PET-MAD-S 1.6+D3(BJ) (machine-learned potential) run on WMoS4 (space group P-6m2), neutral S vacancy (next to 3 W), 24-atom cell, from the pure elements finished: defect formation energy = 3.7 eV
DFT (LDA) run on Heusler MnCo2Si (space group Fm-3m), neutral Co vacancy, 32-atom cell, from the pure elements finished: defect formation energy = 0.9 eV
PET-OMat-S (machine-learned potential) run on Cd2SeTe (space group P3m1), neutral missing tellurium atom, 36-atom supercell, referenced to the pure elements finished: defect formation energy = 2.1 eV
DFT (LDA) run on NbMoS4 (space group P-6m2), neutral O interstitial, 24-atom cell, from the pure elements (remark: doubtful: it includes the strain energy of another functional's geometry) finished: defect formation energy = -1.0 eV
optB88-vdW run on NbMoSe4 (niobium molybdenum selenide) (space group P-3m1), neutral missing selenium atom (site 1 of 4), 36-atom supercell, referenced to the pure elements (remark: doubtful: it includes the strain energy of another functional's geometry) finished: defect formation energy = 2.4 eV
WC run on InAl3O6 (space group R3), neutral Al vacancy (site 1 of 3), 40-atom cell, from the pure elements (remark: doubtful: it includes the strain energy of another functional's geometry) finished: defect formation energy = 12.0 eV
SevenNet-0 (machine-learned potential) run on CuAlTi2O6 (copper aluminum titanium oxide) (space group R3), neutral missing aluminum atom, 40-atom supercell, referenced to the pure elements finished: defect formation energy = 5.2 eV
r2SCAN+D3(BJ) run on Sn2S2SeTe (space group P3m1), neutral missing tin atom (next to 3 S and 3 Se), 24-atom supercell, referenced to the pure elements finished: defect formation energy = 3.2 eV